First-principles data

| crystal | case | method | remark | min. Ti-O bond distance [Å] | longest Ti–O bond [Å] | Ti–Cl bond length to the adsorbate [Å] |
|---|---|---|---|---|---|---|
| TiO2(101) (anatase, clean surface) | surface Ti atom (bonded to 5 O, and to Cl of the adsorbate; 0.8 Å below the adsorbate-free surface's top heavy atom) beside reacted SiH2Cl2 (split into ClH2Si (on O and Ti) and Cl (on Ti)), coverage 0.86 per nm² | r2SCAN+rVV10 | other products may be lower | 1.82 | 2.04 | 2.76 |